First-principles data

Calculations on ADP (monoammonium phosphate) (I-42d, #122) with r2SCAN yield a conduction-band effective mass parallel to the ab plane of 0.51 m_0 and an electron effective mass along [001] of 0.54 m_0.
With r2SCAN, we obtain for monoclinic Li$_{2}$Sn(OH)$_{6}$·2H$_{2}$O (P2$_{1}$/c, #14) an electron mass parallel to the b-axis of 0.51 m_0 and an electron mass transverse to that direction of 0.53 m_0.
With r²SCAN+rVV10, we obtain for triclinic Tl$_{2}$HgTcCl$_{8}$ (P-1, #2) an electron effective mass m$_{e}$* at 6° to [1−10] of 9.5 m_0 and an effective electron mass at 17° to the ab-plane normal of 24 m_0.
With r2SCAN, we obtain for RbTa(PO4)2 (C2/m) an electron mass parallel to the b-axis of 0.68 m_0, an electron effective mass along the a axis of 2.8 m_0 and an electron effective mass perpendicular to the ab plane of 20 m_0.
With r²SCAN+rVV10, we obtain for triclinic C$_{12}$H$_{9}$BrCl$_{2}$N$_{2}$O$_{4}$ (P-1, #2) an electron effective mass m$_{e}$* at 9° to [11−1] of 11 m_0, an electron effective mass m$_{e}$* at 9° to [011] of 17 m_0 and a m$_{e}$* (19° from a*) of 25 m_0.
Calculations on monoclinic KInP$_{2}$S$_{7}$ (C2, #5) with r2SCAN yield an electron mass parallel to the b-axis of 1.2 m_0, a m$_{e}$* (17° from a*) of 2.2 m_0 and an effective mass of electrons at an angle of 17° to the crystallographic c axis of 10 m_0.
Calculations on orthorhombic CuNbO$_{3}$ (Pnma, #62) with r2SCAN yield an electron effective mass along the a axis of 0.49 m_0, an electron mass parallel to the b-axis of 0.57 m_0 and an electron effective mass along [001] of 0.80 m_0.
Calculations on rhombohedral NpCl$_{6}$ (R-3, #148) with r²SCAN+rVV10 yield a conduction-band effective mass parallel to the ab plane of 10 m_0.
With r²SCAN+U+rVV10, we obtain for trigonal NaBiVCl$_{6}$ (P-31c, #163) a conduction-band effective mass parallel to the ab plane of 2.8 m_0 and an electron effective mass along [001] of 7.0 m_0.
With r²SCAN+rVV10, we obtain for Ce1 Cl2 La1 Si1 (P3m1, No. 156) a conduction-band effective mass parallel to the ab plane of 0.36 m_0 and an electron effective mass along [001] of 0.73 m_0.
With r2SCAN, we obtain for triclinic CsB$_{9}$H$_{14}$ (cesium tetradecahydrononaborate) (P-1, #2) an effective mass m$_{n}$* for electrons 6° away from the a axis of 1.7 m_0, an electron effective mass m$_{e}$* at 18° to [01−1] of 6.2 m_0 and an electron effective mass m$_{e}$* at 14° to [011] of 18 m_0.
Calculations on orthorhombic Bi$_{2}$TeS$_{5}$ (Cmcm, #63) with r²SCAN+rVV10 yield an electron effective mass along the a axis of 0.056 m_0, an electron effective mass along [001] of 0.78 m_0 and an electron mass parallel to the b-axis of 3.0 m_0.
Calculations on BaSO4 (Cmcm) with r2SCAN yield an electron effective mass along the a axis of 0.49 m_0, an electron effective mass along [001] of 0.51 m_0 and an electron mass parallel to the b-axis of 0.57 m_0.
Calculations on tetragonal RbNaTl$_{2}$Br$_{8}$ (I-4, #82) with r²SCAN+rVV10 yield a conduction-band effective mass parallel to the ab plane of 0.44 m_0 and an electron effective mass along [001] of 0.64 m_0.
With r2SCAN, we obtain for monoclinic Y$_{3}$In$_{5}$S$_{12}$ (P2$_{1}$/m, #11) an electron mass parallel to the b-axis of 0.54 m_0, a [10−1]-direction electron mass of 0.76 m_0 and a m$_{e}$* (27° from a*) of 6.2 m_0.
With r2SCAN, we obtain for BaBiPuO6 (P-31c) a conduction-band effective mass parallel to the ab plane of 13 m_0.
Calculations on Ca4Bi2O (P21/m) with r²SCAN+rVV10 yield an effective mass m$_{n}$* for electrons 15° away from the a axis of 0.11 m_0, an electron mass parallel to the b-axis of 0.12 m_0 and an effective electron mass at 15° to the ab-plane normal of 0.25 m_0.
With r2SCAN, we obtain for trigonal Cs$_{3}$Na(CO$_{3}$)$_{2}$ (P-3m1, #164) a conduction-band effective mass parallel to the ab plane of 0.68 m_0 and an electron effective mass along [001] of 0.40 m_0.
With r²SCAN+rVV10, we obtain for triclinic C$_{12}$H$_{22}$Se$_{2}$Si$_{2}$ (P-1, #2) a m$_{e}$* (9° from a*) of 4.7 m_0, an electron effective mass at 9° from the b axis of 11 m_0 and an effective electron mass at 6° to the ab-plane normal of 16 m_0.
With r²SCAN+rVV10, we obtain for monoclinic RbTl$_{3}$Br$_{6}$ (P2$_{1}$/c, #14) a m$_{e}$* (5° from a*) of 6.4 m_0, an electron mass parallel to the b-axis of 6.7 m_0 and an effective mass of electrons at an angle of 5° to the crystallographic c axis of 6.9 m_0.
Calculations on orthorhombic copper metagermanate with r2SCAN yield an electron mass parallel to the b-axis of 1.4 m_0, an electron effective mass along [001] of 30 m_0 and an electron effective mass along the a axis of 30 m_0.
Calculations on monoclinic Ba$_{6}$TeSe$_{5}$ (C2/m, #12) with r²SCAN+rVV10 yield an electron effective mass m$_{e}$* at 12° to [10−1] of 0.41 m_0 and an electron mass transverse to that direction of 0.42 m_0.
Calculations on orthorhombic LiCa$_{7}$Ge$_{3}$H$_{3}$ (Pnma, #62) with r2SCAN yield an electron effective mass along the a axis of 0.48 m_0, an electron mass parallel to the b-axis of 1.2 m_0 and an electron effective mass along [001] of 1.2 m_0.
Calculations on BaTiRuO6 (P312) with r2SCAN yield a conduction-band effective mass parallel to the ab plane of 3.9 m_0.